Computed values

Compound, Case, Method, Remark, Bader charge of the Zr atom [e], Total Bader charge of the ligands [e], Outward displacement of the Zr atom [Å], Length of the Zr atom's shortest bond to the surface [Å], Number of the Zr atom's remaining bonds to the surface
"fluorinated monoclinic ZrO2(-111), with 18.0 F per nm²", "top Zr atom (originally bonded to 6 F; already out on the surface, 6.4 Å from its lattice site) carrying 3 dmae (the surface has 3 F fewer; dmae = 2-dimethylaminoethoxide), in a rebuilt form of the surface, 1.33 nm² cell", r2SCAN+rVV10, "crowded by its periodic images; includes a rearrangement of the surface; the surface has many rebuilt forms, and lower ones may exist; the surface is metastable, as it has a lower form", 2.67, -1.65, -0.69, 2.10, 3
β-phase ZrF₄(-111), "top Zr atom (originally bonded to 6 F) carrying 4 Br (the surface has 4 F fewer), cell area 1.80 nm²", r2SCAN+rVV10, a state may be metastable, 2.56, -2.23, 0.33, 2.05, 3